DFT results

| formula | space group | system | theory | result |
|---|---|---|---|---|
| PtPdK<sub>4</sub>S<sub>4</sub> | Cm | - | r2SCAN meta-GGA | volume 25 Å³/atom |
| MoCs<sub>2</sub>OBr<sub>5</sub> | I4mm | biaxial ε<sub>∥</sub> = +1.5%, (001) plane | N12-SX | calculated band gap 2.3 eV |